Simulation summary

Crystal, Space group, Method, Remark, Excess enthalpy over a mechanical mixture of C222 Y₃In₄AlN₈ and C222 Y₃Ga₄AlN₈ [meV atom⁻¹]
Y₃In₂Ga₂AlN₈, C222, DFT (PBEsol), doubtful: the cell and its end members may not have kept one structure, 48.18